[ωB97X-D3(BJ)] gas-phase reaction between Sn(CH3)4 and SiCl2 yielding the insertion product Sn(SiCl2CH3)(CH3)3: distance in the product between the formerly bonded Sn and C atoms = 3.79 angstrom, Mayer bond index for the cleaved Sn-C bond in the product = 0.00, interatomic distance R(Sn-Si) of the newly created bond in the product = 2.53 angstrom, Mayer bond order (MBO) of the newly formed Sn–Si bond in the product = 0.85, interatomic distance R(Si-C) of the newly created bond in the product = 1.86 angstrom, Mayer bond order (MBO) of the newly formed Si–C bond in the product = 1.16
[ωB97X-D3(BJ)] vapor-phase conversion of Sn(C2H5)(CH3)3 and Zn(C2H5)2 into Sn(C2H5)2(CH3)2 and Zn(C2H5)(CH3) by exchange of ligands: length of the reacting Sn–C bond in the first reactant = 2.14 angstrom, Mayer's bond order for the reacting tin-carbon bond in the first-listed reactant = 1.03, q_Hirshfeld(Sn) in the first reactant = 0.51 e, length of the reacting Zn–C bond in the second reactant = 1.96 angstrom, MBO of the reacting Zn–C bond in reactant 2 = 0.97, Hirshfeld (stockholder) charge of zinc in the second reactant = 0.48 e